First-principles data

We ran ωB97M-V//ωB97X-D3(BJ) on the gas-phase dissociative ionization e⁻ + SiH3CH2SiH2Me → SiH3CH2SiHCH3⁺ (rearranged) + H + 2 e⁻ (parent molecule: 1,3-disilabutane) (remark: not checked against measurements) and found that its thermodynamic threshold (T = 0 K) is 10.09 eV.

When the gas-phase ion-pair formation e⁻ + Se(SiH3)Cl → SeCl⁻ + SiH3⁺ + e⁻ is calculated with ωB97M-V//ωB97X-D3(BJ) (remark: not checked against measurements), the thermodynamic threshold (T = 0 K) is 8.58 eV.

When the gas-phase dissociative ionization e⁻ + 4-MeOC6H4NH2 → C7H7O (SMILES COc1cc[c]cc1) + NH2⁺ + 2 e⁻ (parent molecule: 4-methoxyaniline) is calculated with PBE0-D3(BJ)//ωB97X-D3(BJ), the thermodynamic threshold (T = 0 K) is 15.48 eV.

When the gas-phase dissociative electron attachment e⁻ + Ge(OH)(OtBu) → Ge(OH) + OtBu⁻ is calculated with r2SCAN-D4//ωB97X-D3(BJ) (remark: not checked against measurements), the thermodynamic threshold (T = 0 K) is 2.18 eV.

We ran CCSD(T)//ωB97X-D3(BJ) on the process e⁻ + CHF2CN → CHF2⁻ + CN (DEA, gas phase) (parent molecule: difluoroacetonitrile) (remark: not checked against measurements) and found that its thermodynamic threshold (T = 0 K) is 4.08 eV.

We ran r2SCAN-D4//ωB97X-D3(BJ) on the electron-attachment-induced cleavage of vapor-phase SiFBrI2 into neutral SiFI2 and the atomic bromine anion (remark: not checked against measurements) and found that its thermodynamic threshold (T = 0 K) is 0.38 eV.

We ran PBE0-D3(BJ)//ωB97X-D3(BJ) on the electron-attachment-induced fragmentation of vapor-phase GeCl2 into GeCl⁻ and neutral Cl (remark: not checked against measurements) and found that its thermodynamic threshold (T = 0 K) is 2.74 eV.

We ran PBE0-D3(BJ)//ωB97X-D3(BJ) on the gas-phase dissociative electron attachment e⁻ + Bi(vinyl)2 → Bi(vinyl)⁻ + C2H3 (remark: not checked against measurements) and found that its thermodynamic threshold (T = 0 K) is 1.02 eV.

When the gas-phase dissociative electron attachment e⁻ + YCl3(SMe2) → YCl2(SMe2) + Cl⁻ is calculated with ωB97M-V//ωB97X-D3(BJ) (remark: not checked against measurements), the thermodynamic threshold (T = 0 K) is 2.20 eV.

We ran ωB97M-V//ωB97X-D3(BJ) on the gas-phase dissociative electron attachment e⁻ + ZnCl2(NHMe2) → ZnCl(NHMe2)⁻ (as loosely held pieces) + Cl (remark: not checked against measurements) and found that its thermodynamic threshold (T = 0 K) is 2.95 eV.

When the gas-phase dissociative ionization e⁻ + SiH2(PMe3) → SiH(PMe3)⁺ + H + 2 e⁻ is calculated with B2GP-PLYP-D3(BJ)//ωB97X-D3(BJ) (remark: not checked against measurements), the thermodynamic threshold (T = 0 K) is 9.32 eV.

When the gas-phase dissociative electron attachment e⁻ + IrCp(PF3) → Ir(PF3) + Cp⁻ is calculated with PBE0-D3(BJ)//ωB97X-D3(BJ) (remark: not checked against measurements; a ground state's spin is unsure), the thermodynamic threshold (T = 0 K) is 1.56 eV.

We ran B2GP-PLYP-D3(BJ)//ωB97X-D3(BJ) on the gas-phase dissociative ionization e⁻ + Si2F6 → SiF3⁺ + SiF3 + 2 e⁻ (parent molecule: hexafluorodisilane) (remark: not checked against measurements) and found that its thermodynamic threshold (T = 0 K) is 12.73 eV.

We ran ωB97M-V//ωB97X-D3(BJ) on the gas-phase dissociative ionization e⁻ + GeEt → Ge⁺ + C2H5 + 2 e⁻ (remark: not checked against measurements) and found that its thermodynamic threshold (T = 0 K) is 10.08 eV.

We ran ωB97M-V//ωB97X-D3(BJ) on the ionizing electron–BF(OH)2 collision producing BF(OH) + OH⁺ + 2e in the gas phase (remark: not checked against measurements) and found that its thermodynamic threshold (T = 0 K) is 19.36 eV.

When the gas-phase ion-pair formation e⁻ + V(OMe)2 → V(OMe)⁺ + OCH3⁻ + e⁻ is calculated with ωB97M-V//ωB97X-D3(BJ) (remark: not checked against measurements), the thermodynamic threshold (T = 0 K) is 9.67 eV.